[DFT-LDA] ordered GeSe₀.₅Te₀.₅, isolated sheet (remark: doubtful): electron affinity = 3.76 eV
[GGA-PBEsol] La₂NTeF [C2/m, #12], fixed La₂NSeF cell: theoretical band gap = 1.58 eV